{"formula": "BAlN₂", "sg": "Pmc2₁", "xc": "DFT-LDA", "mean electron effective mass [m_e]": 0.70}
{"formula": "Na2Te", "sg": "Fm-3m", "case": "at 6 GPa", "xc": "AM05", "mean electron effective mass [m_e]": 0.22}
{"formula": "ZnAl2S4", "sg": "Fd-3m", "xc": "DFT (PBEsol)", "mean electron effective mass [m_e]": 0.41}
{"formula": "antifluorite Li2Se", "sg": "Fm-3m", "case": "-1.6% uniaxial strain along [001]", "xc": "DFT (PBEsol)", "mean electron effective mass [m_e]": 0.37}